Crystal, Symmetry, System, Method, Result
In4Ga4Se6TeS, Amm2, -, PBEsol, density of states within about 0.4 eV of the Fermi level 0.058 states/eV per atom
Nb6Zn7, R-3m, -3% biaxial strain in the (0001) plane, LDA, "density of states within about 0.4 eV of the Fermi level 0.632 states/eV per atom; mean in-plane stress, positive in tension -11.27 GPa"
PtIr7Ge7Si, Cm, -, LDA, density of states within about 0.4 eV of the Fermi level 0.376 states/eV per atom
LuBa2Cu3O6, P4/mmm, -, r²SCAN, density of states within about 0.4 eV of the Fermi level 0.359 states/eV per atom